First-principles data

CuV$_{2}$S$_{4}$ in Cm was studied in r2SCAN, where its density equals 3.96 g/cm³, its energy above competing phases equals 86 meV/atom, its cohesive energy equals 4.51 eV/atom and its states at Fermi level equals 0.21 per eV per atom. Measurements on CuV2S4 (spinel, Fd-3m) find a density of 4.12 g/cm³ (X-ray density). Within r2SCAN, W$_{5}$N$_{6}$ in P6$_{3}$22 is found to have a density of 14.42 g/cm³, a cohesive energy of 6.76 eV/atom and a states at Fermi level of 0.041 per eV per atom.